Calculated properties

We ran HSE on SnGe₃O₆ (R3, No. 146) (remark: doubtful: it includes the strain energy of another functional's geometry) and found that its ΔH_mix relative to Sn₂O₃ (R3̄) and Ge₂O₃ (R3̄) is 66.43 meV atom⁻¹.